Computed values

[r2SCAN] orthorhombic As1 Ca1 Mg1 Sb1 Sr1 (#36) (remark: doubtful: two programs disagree under PBEsol): direction-averaged hole mass m_h (harmonic mean) = 0.631 m₀
[SCAN] cubic B1 O4 Rb1 Ti1 (#216) (remark: doubtful): direction-averaged hole mass m_h (harmonic mean) = 1.553 m₀
[LDA] Mg2NBr (R3m): direction-averaged hole mass m_h (harmonic mean) = 0.750 m₀
[LDA] tetragonal Mg2 Pb1 Se4 (#121) (remark: doubtful: the gap is so narrow that the bands may be inverted): direction-averaged hole mass m_h (harmonic mean) = 0.160 m₀
[TASK] Mg4VO5 (I4/m) (remark: not the ground state; doubtful): direction-averaged hole mass m_h (harmonic mean) = 2.670 m₀
[MS0] hexagonal La2 Lu1 O6 Y1 (#187): direction-averaged hole mass m_h (harmonic mean) = 1.718 m₀
[MS0] rhombohedral O1 Rb1 Tl1 (#160): direction-averaged hole mass m_h (harmonic mean) = 2.155 m₀
[HSE06] AgBiSe (Pnma) (remark: doubtful: the gap is so narrow that the bands may be inverted): direction-averaged hole mass m_h (harmonic mean) = 0.084 m₀
[PBEsol] monoclinic F2 H3 K5 (#12) (remark: doubtful): direction-averaged hole mass m_h (harmonic mean) = 1.792 m₀
[r2SCAN] Al5PSb4 (R3m): direction-averaged hole mass m_h (harmonic mean) = 0.229 m₀
[GFN1-xTB (tight binding)] orthorhombic B3 N1 P2 (#44): direction-averaged hole mass m_h (harmonic mean) = 0.318 m₀, shear modulus (VRH average) = 169.3 GPa, Hill-averaged Young's modulus = 399.4 GPa, Poisson's ratio (Hill) = 0.180, empirically predicted hardness H_V = 25.56 GPa
[r2SCAN] monoclinic B1 Cu1 S1 Se1 (#9): direction-averaged hole mass m_h (harmonic mean) = 0.400 m₀, shear modulus (VRH average) = 60.70 GPa, Hill-averaged Young's modulus = 153.7 GPa, Poisson's ratio (Hill) = 0.266, longitudinal wave velocity of the polycrystalline aggregate = 6.175 km s⁻¹
[r2SCAN] tetragonal S8 Si2 Ta1 Y1 (#119): direction-averaged hole mass m_h (harmonic mean) = 1.011 m₀
[rev-vdW-DF2] tetragonal Al4 In1 P4 Sb1 (#82): direction-averaged hole mass m_h (harmonic mean) = 0.295 m₀
[PBEsol] cubic Al1 F6 Na1 Rb2 (#225), on the lattice of K2NaAlF6 (remark: doubtful): direction-averaged hole mass m_h (harmonic mean) = 3.867 m₀
[MS1] orthorhombic Al2 Ga1 In1 Sb4 (#25): direction-averaged hole mass m_h (harmonic mean) = 0.122 m₀